According to ΔSCF with r2SCAN (spin-purified singlet), hBN with C on B(-1,0) B(-1,1) B(0,0) B(0,1) N(-1,-1) N(-1,0) N(0,-1) N(0,0) at (+2, +2)% strain has a ZPL energy of 1.766 eV. According to VASP (PBE, k-mesh), OV⁰ in 3C-SiC with cap Sn+Sn+Sn at (+0.8, +0.8, −1.5)% strain has a ZPL energy of 0.8921 eV. At the ΔSCF r2SCAN level, NV⁻ in diamond at (0, 0, +1.5)% strain shows a ZPL energy of 1.942 eV. According to ΔSCF r2SCAN, the neutral charge state of OV in 3C-SiC has a ZPL energy of 1.167 eV.